First-principles data

crystal, space group, case, method, remark, result, experiment
FrKScAgCl6, F-43m, -, MS1, -, formation energy -1.86 eV per atom, -
Ti2RuNiGe2(100) surface, "Pmn2_1, #31", slab thickness = 11.4 Å, DFT-HSE06, -, density of states within about 0.2 eV of the Fermi level 0.507 states/eV per atom, -
Sn3Ge3Se4Te2, "Cm, #8", "As on the Te site (next to 4 Ge and 2 Sn), 1 in every 6 substituted", DFT-PBEsol, doubtful, substitution energy 0.52 eV, -
SiGe, "P2_1/m, #11", -, DFT-HSE06, -, theoretical widest gap near the Fermi level 1.117 eV; theoretical gap between filled and empty levels 1.117 eV, "Si0.5Ge0.5 (alloy, amorphous): optical gap 1.43 eV (film, hydrogenated a-Si,Ge:H, about 50 at.% Ge, magnetron sputtered, Tauc plot)"
Ba2CaPd3Bi4, "P-4m2, #115", "neutral Pd-site vacancy (5-fold site), supercell size: 30 atoms, reference: pure elements", DFT (LDA), doubtful: it includes the strain energy of another functional's geometry, formation energy 0.94 eV, -
Ti5Pd3, "P4/mmm, #123", "neutral Pd-on-Ti antisite defect (site 2 of 3), 32-atom supercell", r2SCAN+SOC, -, density of states within about 0.4 eV of the Fermi level 0.994 states/eV per atom, -
CaRu2S4O2, C2, -, DFT-PBEsol, -, density of states within about 0.4 eV of the Fermi level 0.636 states/eV per atom, -
LaPdGe2Si, -, "(100)-oriented slab, approximately 11 Å thick, indexed in the ordered unit cell, with Y on the outermost La sites", DFT-r2SCAN, -, work function 4.22 eV, -
perovskite CuSeO3, -, "Te on the Se site, x_Te = 25%", mBJ, -, net spin moment of the cell 4 μB; largest spin moment on one atom 0.792 μB, -
MgZrPdZn, "F-43m, #216", "neutral Zr-on-Mg antisite defect, supercell size: 32 atoms, reference: pure elements", DFT (LDA), doubtful: it includes the strain energy of another functional's geometry, formation energy 0.45 eV, -
LiUN2, I41/amd, "O substituting for N, 1 in 16", DFT-PBEsol, -, substitution energy -2.44 eV, -
LaNi3GaB, "P-31m, #162", -, optB86b-vdW, -, density of states within about 0.4 eV of the Fermi level 0.652 states/eV per atom, -